First-principles data

## AuZn (Pmma)
GGA-PBEsol results
volumetric mass density: 14.22 g/cm3
average nearest-neighbor distance: 2.708 Å
cell length a: 4.463 Å
b lattice parameter: 3.074 Å
lattice parameter c: 4.466 Å
avg. NN distance at the Zn site (12 neighbors): 2.835 Å

## Al3Cu2La (P6/mmm)
r²SCAN results
volumetric mass density: 5.466 g/cm3
average nearest-neighbor distance: 2.677 Å
cell length a: 5.449 Å
lattice parameter c: 4.099 Å
avg. NN distance at the Cu site (6 neighbors): 2.583 Å

## Sr3Bi2Se4Te2 (R-3m)
r2SCAN+D3(BJ) results
volumetric mass density: 5.968 g/cm3
average nearest-neighbor distance: 3.080 Å
cell length a: 4.367 Å
lattice parameter c: 63.27 Å
avg. NN distance at the Se site (6 neighbors): 3.111 Å

## CuGaZn2 (Pmm2)
r²SCAN results
volumetric mass density: 7.926 g/cm3
average nearest-neighbor distance: 2.610 Å
cell length a: 2.762 Å
b lattice parameter: 4.155 Å
lattice parameter c: 4.821 Å
avg. NN distance at the Ga site (12 neighbors): 2.703 Å

## Ag2La2SSe5Sr2 (C2/m)
r²SCAN results
volumetric mass density: 5.476 g/cm3
average nearest-neighbor distance: 2.850 Å
cell length a: 18.76 Å
b lattice parameter: 4.225 Å
lattice parameter c: 8.638 Å
∠(a, c) of the conventional cell: 103.9 °

## Al2CTe (P-4m2)
r²SCAN results
volumetric mass density: 4.283 g/cm3
average nearest-neighbor distance: 2.186 Å
cell length a: 3.639 Å
lattice parameter c: 5.669 Å
avg. NN distance at the Te site (4 neighbors): 2.654 Å

## O6PbPtW (P312)
HSE results
volumetric mass density: 8.862 g/cm3
average nearest-neighbor distance: 1.999 Å
cell length a: 5.249 Å
lattice parameter c: 5.357 Å
avg. NN distance at the Pb site (6 neighbors): 2.555 Å

## pyrochlore Hf2La2O7 (Fd-3m)
r²SCAN results
volumetric mass density: 7.932 g/cm3
average nearest-neighbor distance: 2.156 Å
cell length a: 10.77 Å
avg. NN distance at the La site (8 neighbors): 2.565 Å
experiment: density 7.84 g/cm³ (pyrochlore), a = 10.77 Å (pyrochlore)

## ordered Cd0.75Zn0.25S (P-4m2)
r²SCAN results
volumetric mass density: 4.627 g/cm3
average nearest-neighbor distance: 2.473 Å
cell length a: 4.049 Å
lattice parameter c: 11.62 Å
avg. NN distance at the S site (4 neighbors): 2.494 Å

## In6N2P3As (P3m1)
r²SCAN results
volumetric mass density: 5.432 g/cm3
average nearest-neighbor distance: 2.382 Å
cell length a: 3.985 Å
lattice parameter c: 19.67 Å
avg. 1NN shell distance (In site): 2.447 Å

## PPtRu (F-43m)
r²SCAN results
volumetric mass density: 12.55 g/cm3
average nearest-neighbor distance: 2.413 Å
cell length a: 5.574 Å
avg. NN distance at the Pt site (4 neighbors): 2.413 Å

## Ga3Ge2Y3Zn (P-62m)
r²SCAN results
volumetric mass density: 6.339 g/cm3
average nearest-neighbor distance: 2.746 Å
cell length a: 7.101 Å
lattice parameter c: 4.118 Å
avg. NN distance at the Y site (11 neighbors): 3.109 Å

## Cd2MgS2Te (Imm2)
HSE results
volumetric mass density: 4.415 g/cm3
average nearest-neighbor distance: 2.538 Å
cell length a: 4.286 Å
b lattice parameter: 12.79 Å
lattice parameter c: 6.048 Å
avg. NN distance at the Mg site (4 neighbors): 2.606 Å

## ordered Lu2Se2.5S0.5 (Pm)
HSE results
volumetric mass density: 6.810 g/cm3
average nearest-neighbor distance: 2.716 Å
cell length a: 6.959 Å
b lattice parameter: 4.029 Å
lattice parameter c: 10.03 Å
∠(a, c) of the conventional cell: 102.3 °

## OSbTa (P2_1/c)
r²SCAN results
volumetric mass density: 9.931 g/cm3
average nearest-neighbor distance: 2.285 Å
cell length a: 6.376 Å
b lattice parameter: 5.881 Å
lattice parameter c: 5.765 Å
∠(a, c) of the conventional cell: 99.57 °

## NbZnZr (I4mm)
r²SCAN results
volumetric mass density: 7.580 g/cm3
average nearest-neighbor distance: 2.861 Å
cell length a: 2.899 Å
lattice parameter c: 13.01 Å
avg. NN distance at the Nb site (13 neighbors): 3.052 Å

## CdMgSTe (Pm)
r²SCAN results
volumetric mass density: 4.183 g/cm3
average nearest-neighbor distance: 2.573 Å
cell length a: 7.367 Å
b lattice parameter: 4.480 Å
lattice parameter c: 7.509 Å
∠(a, c) of the conventional cell: 108.3 °

## GaLa3O (Pm-3m)
r²SCAN results
volumetric mass density: 6.640 g/cm3
average nearest-neighbor distance: 2.712 Å
cell length a: 5.009 Å
avg. NN distance at the Ga site (12 neighbors): 3.542 Å

## HfS3Se5V3 (Pm)
r2SCAN+D3(BJ) results
volumetric mass density: 5.559 g/cm3
average nearest-neighbor distance: 2.427 Å
cell length a: 6.033 Å
b lattice parameter: 3.428 Å
lattice parameter c: 11.88 Å
∠(a, c) of the conventional cell: 90.12 °

## As4HgMgSn2 (I-4)
r²SCAN results
volumetric mass density: 5.639 g/cm3
average nearest-neighbor distance: 2.624 Å
cell length a: 6.120 Å
lattice parameter c: 11.98 Å
avg. NN distance at the Hg site (4 neighbors): 2.663 Å

## AgIn3As2Se2 (P-4m2)
r²SCAN results
volumetric mass density: 5.572 g/cm3
average nearest-neighbor distance: 2.636 Å
cell length a: 4.289 Å
lattice parameter c: 12.31 Å
avg. NN distance at the In site (4 neighbors): 2.635 Å

## Te2SeSO8 (Cm)
HSE results
volumetric mass density: 4.329 g/cm3
average nearest-neighbor distance: 1.704 Å
cell length a: 13.20 Å
b lattice parameter: 6.653 Å
∠(a, c) of the conventional cell: 108.4 °
average distance between S and its 3 nearest neighbours: 1.541 Å

## Co2Fe8InSn (I4/mmm)
r²SCAN results
volumetric mass density: 8.391 g/cm3
average nearest-neighbor distance: 2.531 Å
cell length a: 4.288 Å
lattice parameter c: 17.18 Å
avg. NN distance at the In site (14 neighbors): 2.859 Å

## C2Ga2HfMo3 (P3m1)
r²SCAN results
volumetric mass density: 9.426 g/cm3
average nearest-neighbor distance: 2.291 Å
cell length a: 3.122 Å
lattice parameter c: 13.14 Å
avg. NN distance at the Hf site (3 neighbors): 2.222 Å

## Ir2CuMg (Cmm2)
r²SCAN results
volumetric mass density: 13.66 g/cm3
average nearest-neighbor distance: 2.675 Å
average distance between Mg and its 12 nearest neighbours: 2.774 Å

## Ba3O9Y4 (R-3)
r²SCAN results
volumetric mass density: 5.542 g/cm3
average nearest-neighbor distance: 2.322 Å
cell length a: 6.098 Å
lattice parameter c: 25.45 Å
avg. NN distance at the Y site (6 neighbors): 2.281 Å

## Hf4Ru (I4/m)
r²SCAN results
volumetric mass density: 13.54 g/cm3
average nearest-neighbor distance: 2.790 Å
cell length a: 7.813 Å
lattice parameter c: 3.275 Å
avg. NN distance at the Hf site (12 neighbors): 3.093 Å

## ZrNbMo2N4 (Pmm2)
r²SCAN results
volumetric mass density: 8.464 g/cm3
average nearest-neighbor distance: 2.176 Å
cell length a: 2.966 Å
b lattice parameter: 5.610 Å
lattice parameter c: 5.096 Å
avg. NN distance at the Mo site (6 neighbors): 2.180 Å

## CdNaRbSe2 (I-4m2)
r²SCAN results
volumetric mass density: 4.283 g/cm3
average nearest-neighbor distance: 2.962 Å
cell length a: 4.504 Å
lattice parameter c: 14.48 Å
avg. NN distance at the Se site (4 neighbors): 2.758 Å

## Al3Ni2Ru (P-3m1)
r²SCAN results
volumetric mass density: 6.739 g/cm3
average nearest-neighbor distance: 2.504 Å
cell length a: 4.107 Å
lattice parameter c: 5.050 Å
avg. NN distance at the Ru site (8 neighbors): 2.529 Å

## ordered Sn0.25Si0.75 (P-3m1)
GGA-PBEsol results
volumetric mass density: 3.622 g/cm3
average nearest-neighbor distance: 2.415 Å
cell length a: 4.013 Å
lattice parameter c: 13.35 Å
avg. NN distance at the Sn site (4 neighbors): 2.543 Å

## Pb2S2Se3Zn3 (R3m)
r²SCAN results
volumetric mass density: 5.631 g/cm3
average nearest-neighbor distance: 2.502 Å
cell length a: 4.013 Å
lattice parameter c: 57.83 Å
avg. NN distance at the Pb site (4 neighbors): 2.913 Å